Simulation summary

According to PBEsol ΔSCF on r2SCAN+rVV10 geometries, a C atom (in C12H33HfN4; bonded to 2 H, N and C; C-N 1.46 Å, C-C 1.53 Å; one of 3 alike) of reacted Hf(NEtMe)4 (turned into C12H33HfN4 (with H from the slab, on O)) on am-SiO2 with a surface OH concentration of 4.1 per nm² (at a coverage of 0.69/nm²) (remark: not checked against measurements; one small patch, and a learned potential made the glass; the surface is metastable, as it has a lower form; other products may be lower) has a carbon 1s core-electron binding energy shift (ΔCEBE) from C bonded to 2 H, N and C in gaseous tetrakis(ethylmethylamino)hafnium of -0.64 eV.